DFT results

Crystal & Case & Method & Remark & Result \\
\hline
reaction Rh(hfac)* → Rh(CF$_3$C(O)CC(CF$_3$)O)* + H* on Rh(100) & hfac: hexafluoroacetylacetonate & harmonic transition-state theory on r2SCAN+rVV10//rev-vdW-DF2 & the same calculation in rev-vdW-DF2 missed its lab check on barriers; a bond is so stretched that an adsorbate may be little more than its pieces; the barrier may be far too high, as the path may not begin at the reactant's lowest pose & log10 of the forward rate constant in s⁻¹ (200 °C) 5.4; log10 of the forward rate constant in s⁻¹ (300 °C) 6.8; log10 of the forward rate constant in s⁻¹ (400 °C) 7.7 \\
reaction Ru(cymene)* + O* → Ru* + cyclo[C(CH(CH3)2)CHCHC(CH3)(O)CHCH]* on Ru(10-15) & cymene: p-cymene & harmonic transition-state theory on r2SCAN+rVV10//rev-vdW-DF2 & the same calculation in rev-vdW-DF2 missed its lab check on barriers; an adsorbate's ring lies on the surface, and has nearly left its metal; only an estimate, as no saddle converged & log10 of the forward rate constant in s⁻¹ (200 °C, per site at unit coverages) -21.8; log10 of the forward rate constant in s⁻¹ (300 °C, per site at unit coverages) -15.8; log10 of the forward rate constant in s⁻¹ (400 °C, per site at unit coverages) -11.6 \\
reaction Mo(CH2CHCH2)Cp(CO)2* + O* → Mo(CH2CHCH)Cp(CO)2* + OH* on Mo(110) precovered with 9.1 O per nm² & 1.75 nm² cell & harmonic transition-state theory on rev-vdW-DF2 & this method missed its lab check on clean surfaces' barriers; the layer rearranges into a higher form than its reference, and a lower one may exist; may be too fast, as any rise to the separated fragments isn't counted & log10 of the forward rate constant in s⁻¹ (200 °C, per site at unit coverages) -3.5; log10 of the forward rate constant in s⁻¹ (300 °C, per site at unit coverages) -0.7; log10 of the forward rate constant in s⁻¹ (400 °C, per site at unit coverages) 1.3 \\
CH$_3$CH$_2$CHC* → CH$_3$CHCHC* + H* on Co/Si-terminated CoSi$_2$(110) & - & harmonic transition-state theory on RPBE//rev-vdW-DF2 & - & log10 of the forward rate constant in s⁻¹ (200 °C) 0.1; log10 of the forward rate constant in s⁻¹ (300 °C) 2.2; log10 of the forward rate constant in s⁻¹ (400 °C) 3.6; log10 of the backward rate constant in s⁻¹ (300 °C, per site at unit coverages) 7.5 \\
CHCCHCHC(a) → CCHCHC(a) + CH(a) on the platinum (111) surface & - & harmonic transition-state theory on RPBE//rev-vdW-DF2 & the saddle has no imaginary mode on a rigid slab & log10 of the forward rate constant in s⁻¹ (200 °C) -1.2; log10 of the forward rate constant in s⁻¹ (300 °C) 1.3; log10 of the forward rate constant in s⁻¹ (400 °C) 3.1; log10 of the backward rate constant in s⁻¹ (300 °C, per site at unit coverages) 0.3 \\
reaction Ru(CO)4* → Ru(CO)3* + CO* on Ru/Si-terminated CsCl-type RuSi(110) precovered with 6.2 CH3 per nm² & 0.97 nm² cell & harmonic transition-state theory on optB88-vdW//rev-vdW-DF2 & the same calculation in rev-vdW-DF2 missed its lab check on clean surfaces' barriers; the surface itself rearranges; an adsorbed state may be short-lived; the layer rearranges into a higher form than its reference, and a lower one may exist; no saddle, as the path falls straight to the products; may be too fast, as any rise to the separated fragments isn't counted & log10 of the forward rate constant in s⁻¹ (200 °C) 13.0; log10 of the forward rate constant in s⁻¹ (300 °C) 13.1; log10 of the forward rate constant in s⁻¹ (400 °C) 13.1 \\
reaction Hf(N(CH3)2)3(NH)* + H* → Hf(N(CH3)2)2(NH)* + HN(CH3)2* on Hf/N-terminated HfN(100) & - & harmonic transition-state theory on r2SCAN+rVV10//rev-vdW-DF2 & the same calculation in rev-vdW-DF2 missed its lab check on barriers; a much lower path may exist & log10 of the forward rate constant in s⁻¹ (200 °C, per site at unit coverages) -13.5; log10 of the forward rate constant in s⁻¹ (300 °C, per site at unit coverages) -8.9; log10 of the forward rate constant in s⁻¹ (400 °C, per site at unit coverages) -5.6; log10 of the backward rate constant in s⁻¹ (300 °C, per site at unit coverages) 3.1 \\
the reaction Ir(CH2CHCH2)(CO)3* → Ir(CH2CCH2)(CO)3* + H* on Ir(111) precovered with 5.6 NH per nm² & 1.61 nm² cell & harmonic transition-state theory on RPBE//rev-vdW-DF2 & a bond is so stretched that an adsorbate may be little more than its pieces; a ligand is bound by another atom than usual; the layer rearranges into a higher form than its reference, and a lower one may exist; an adsorbed state may be short-lived; the layer has a lower arrangement that the search missed; the search may have missed a lower arrangement of the layer; may be too fast, as any rise to the separated fragments isn't counted & log10 of the forward rate constant in s⁻¹ (200 °C) 9.2; log10 of the forward rate constant in s⁻¹ (300 °C) 9.9; log10 of the forward rate constant in s⁻¹ (400 °C) 10.4 \\
elementary step Al(CH$_3$CH(CH$_2$)CH$_3$)2(Me-amd)* → Al(CH$_3$CH(CH$_2$)CH$_3$)(Me-amd)* + CH$_3$CH(CH$_2$)CH$_3$* over RuAl(110) with mixed Al/Ru termination & Me-amd: N,N'-dimethylacetamidinate & harmonic transition-state theory on optB88-vdW//rev-vdW-DF2 & the same calculation in rev-vdW-DF2 missed its lab check on barriers & log10 of the forward rate constant in s⁻¹ (200 °C) 7.0; log10 of the forward rate constant in s⁻¹ (300 °C) 7.9; log10 of the forward rate constant in s⁻¹ (400 °C) 8.6; log10 of the backward rate constant in s⁻¹ (300 °C, per site at unit coverages) 2.5; log10 of the reaction probability per collision from the gas (300 °C) 0.0 \\
the reaction Al(CH3)(Cp)* → Al(Cp)* + CH3* on Al/Co-terminated CoAl(110) & - & harmonic transition-state theory on rev-vdW-DF2 & this method missed its lab check on barriers; an adsorbate's ring lies on the surface, and has nearly left its metal & log10 of the forward rate constant in s⁻¹ (200 °C) 1.1; log10 of the forward rate constant in s⁻¹ (300 °C) 2.9; log10 of the forward rate constant in s⁻¹ (400 °C) 4.2 \\
the reaction Ni(CH2CHCH)* → Ni* + CH2CHCH* on Al/Ni-terminated NiAl(110) precovered with 6.4 Al(CH3) per nm² & 0.94 nm² cell & harmonic transition-state theory on optB88-vdW//rev-vdW-DF2 & the same calculation in rev-vdW-DF2 missed its lab check on clean surfaces' barriers; the layer rearranges into a higher form than its reference, and a lower one may exist; an adsorbed state may be short-lived & log10 of the forward rate constant in s⁻¹ (200 °C) 7.8; log10 of the forward rate constant in s⁻¹ (300 °C) 8.8; log10 of the forward rate constant in s⁻¹ (400 °C) 9.4; log10 of the backward rate constant in s⁻¹ (300 °C, per site at unit coverages) 9.2 \\
reaction Al(CH3CH(CH2)CH3)3* → Al(CH3CH(CH2)CH3)2* + CH3CH(CH2)CH3* on Al-terminated θ-CuAl2(001) precovered with 1.6 Me-amd per nm² & 1.83 nm² cell, Me-amd: N,N'-dimethylacetamidinate & harmonic transition-state theory on rev-vdW-DF2 & this method missed its lab check on clean surfaces' barriers; may be too fast, as any rise to the separated fragments isn't counted & log10 of the forward rate constant in s⁻¹ (200 °C) 9.5; log10 of the forward rate constant in s⁻¹ (300 °C) 10.0; log10 of the forward rate constant in s⁻¹ (400 °C) 10.3; log10 of the reaction probability per collision from the gas (300 °C, if the layer doesn't block it) 0.0 \\
the reaction Mo(CH3NCH2)(N(CH3)2)* → Mo(N(CH3)2)* + CH3NCH2* on Si-terminated Mo5Si3(110) & - & harmonic transition-state theory on optB88-vdW//rev-vdW-DF2 & the same calculation in rev-vdW-DF2 missed its lab check on barriers & log10 of the forward rate constant in s⁻¹ (200 °C) 2.3; log10 of the forward rate constant in s⁻¹ (300 °C) 4.2; log10 of the forward rate constant in s⁻¹ (400 °C) 5.6; log10 of the backward rate constant in s⁻¹ (300 °C, per site at unit coverages) 2.4 \\
reaction Ni(tmeda)Cl* + AlH3Cl* → NiH(tmeda)Cl* + AlH2Cl* on Al-terminated Ni2Al3(10-11) & tmeda: tetramethylethylenediamine & harmonic transition-state theory on rev-vdW-DF2 & this method missed its lab check on barriers; the barrier may be far too high, as the path may not begin at the reactant's lowest pose; only an estimate, as no saddle converged & log10 of the forward rate constant in s⁻¹ (200 °C, per site at unit coverages) 7.2; log10 of the forward rate constant in s⁻¹ (300 °C, per site at unit coverages) 8.2; log10 of the forward rate constant in s⁻¹ (400 °C, per site at unit coverages) 9.0; log10 of the backward rate constant in s⁻¹ (300 °C, per site at unit coverages) 7.5 \\
reaction Si2Cl6* → 2 SiCl3* on Co/Si-terminated CoSi(100) precovered with 6.8 Cl per nm² & 1.17 nm² cell & harmonic transition-state theory on RPBE//rev-vdW-DF2 & the layer rearranges into a higher form than its reference, and a lower one may exist; only an estimate, as no saddle converged; may be too fast, as any rise to the separated fragments isn't counted; the reactant is unbound in this method, so this means little & log10 of the forward rate constant in s⁻¹ (200 °C) -49.8; log10 of the forward rate constant in s⁻¹ (300 °C) -39.0; log10 of the forward rate constant in s⁻¹ (400 °C) -31.5 \\
the reaction SiF2* → SiF* + F* on Si/Ti-terminated C54-TiSi2(131) (axes a < b < c) & - & harmonic transition-state theory on RPBE//rev-vdW-DF2 & - & log10 of the forward rate constant in s⁻¹ (200 °C) 12.4; log10 of the forward rate constant in s⁻¹ (300 °C) 12.5; log10 of the forward rate constant in s⁻¹ (400 °C) 12.5; log10 of the backward rate constant in s⁻¹ (300 °C, per site at unit coverages) 8.1; log10 of the reaction probability per collision from the gas (300 °C) 0.0 \\